{"compound": "adsorbed MoO2I2 on silicon-terminated MoSi2(10-11) (hexagonal polymorph)", "method": "rev-vdW-DF2", "maximum Mo-O bond length within the adsorbate [Å]": 1.97}
{"compound": "MoO2I2 surface species on a Mo5Si3(110) slab with silicon termination", "method": "rev-vdW-DF2", "maximum Mo-O bond length within the adsorbate [Å]": 2.23}